{"formula": "monoclinic Ba2Ti4O9F2", "sg": "C2/m", "case": "Cl-on-O substitution, site 2a at 0 0 0, in the growth that favours it most", "xc": "r2SCAN with HSE06 band edges", "remark": "further charges may be stable", "formation energy at the VBM for charge state +1 [eV]": -1.42}